DFT results

Compound & Symmetry & Case & Method & Remark & Result \\
\hline
AlGaN2 (aluminum gallium nitride) & P3m1 & - & HSE06+D3(BJ) & - & calculated widest gap in the density of states around EF 4.121 eV; calculated energy gap between occupied and unoccupied states 4.121 eV \\
infinite-layer CuCaO2 & - & iridium atom occupying a copper lattice site, 1 of 8 replaced & DFT-r2SCAN & doubtful: differences from other cells or methods may come from unequal k-meshes, smearings or other settings & max. atomic spin moment ms 0.834 μB \\
Al7P4As2Sb & R3m & neutral antisite arsenic on the aluminum sublattice (site 7 of 7), 56-site supercell, all Δμ = 0 relative to the elemental phases & r²SCAN+D4 & - & energy of formation 2.78 eV \\
HgCdMg2SeTe3 & Pm & - & DFT-PBEsol & - & harmonic average of the effective mass of holes over crystal directions 0.302 m₀; polycrystalline shear modulus in the Voigt-Reuss-Hill approximation 12.60 GPa; Hill-averaged Young's modulus 34.27 GPa; highest zone-center phonon frequency of the computed cell 259.1 cm^-1; mixing enthalpy with respect to Pm Mg2Cd2SeTe3 and Pm Mg2Hg2SeTe3 0.397 meV atom⁻¹; ν_VRH 0.360 \\
FeSi (iron silicide) & - & (110) thin film, approximately 14 Å thick, with Mn on the outermost Fe sites & DFT-r2SCAN & doubtful & vacuum work function 4.54 eV \\
V2FeIr9 intermetallic & P4/mmm & - & BEEF-vdW & not the ground state & D(E) averaged from about 0.4 eV below to about 0.4 eV above EF 0.771 states/eV per atom; spin polarisation near the Fermi level 4.06 %; max. atomic spin moment ms 2.786 μB \\
keatite (SiO2) & P4_32_12 & gallium atom occupying a silicon lattice site (site 1 of 2), 1 of 12 replaced & revTPSS & doubtful: it includes the strain energy of another functional's geometry & energy of substitution 5.87 eV \\
Pd2Au3In8 intermetallic & Cmmm & (010) face, 13.0 Å slab & N12 & doubtful & D(E) averaged from about 0.2 eV below to about 0.2 eV above EF 0.407 states/eV per atom \\